DFT results

compound	case	method	remark	result
gaseous AlMe(CF3)	name: methyl(trifluoromethyl)aluminium	B2GP-PLYP-D3(BJ)//ωB97X-D3(BJ)	not checked against measurements	VIE 8.12 eV; adiabatic ionization energy (rearranged cation) 5.76 eV; vertical EA 1.24 eV; adiabatic electron affinity (EA_a) 1.64 eV; vertical detachment energy (VDE) of the anion 1.97 eV
amorphous organosilicate dielectric (SiCOH) averaging 0.33 methyl groups per silicon atom (simulated as Si30C10O55H30)	reaction Si-CH3 + H2 → Si-H + CH4 of one molecule with one Si-CH3 bond, at one 1.83 Å bond picked for a low product, with the attacked Si bonded to 3 O and 1 C, and the leaving C to 3 H and 1 Si at angles of 110°, 111° and 112° to the bond, at the transition state	r2SCAN+rVV10	the glass is a bond-switching model; other bonds change too	attacked-Si Bader charge 3.20 e; q_Bader(leaving C) -0.58 e; Bader charge of the molecule's attacking hydrogen -0.47 e; partial charge (Bader) on the transferred H 0.12 e
interstitial O in non-crystalline In-Zn oxide of metal ratio In:Zn = 5:1	at a site where it rests at charge 0 as a peroxide ion, with O bonded to Zn at 2.05 Å, In at 2.30 Å, In at 2.37 Å, and O bonded to In at 2.12 Å, In at 2.23 Å, In at 2.39 Å, Fermi level at the conduction band minimum, against ½O2	r2SCAN	a learned potential made the glass; not checked against measurements, and a related check on crystals missed; one site in one model	defect formation energy, q = 0 1.00 eV
an isolated pair of neutral Na and P atoms	lowest electronic state found, relative to the separate atoms	scalar-relativistic r2SCAN	not checked against measurements	two-body interaction energy at 2.4 Å separation -1.195 eV